Calculated properties

When CuVO2 [R-3m] is calculated with DFT (r2SCAN), the volume is 10.9 Å³/atom.
When Ga2Si2O7 [P21/c] is calculated with r2SCAN+rVV10, the volume is 10.8 Å³/atom.
We ran DFT (r2SCAN) on Ba$_{4}$Ir$_{6}$O$_{19}$ [I23] and found that its volume is 14.5 Å³/atom.
When PrAsO$_{3}$ [P2$_{1}$/m] is calculated with r2SCAN+rVV10, the volume is 13.6 Å³/atom.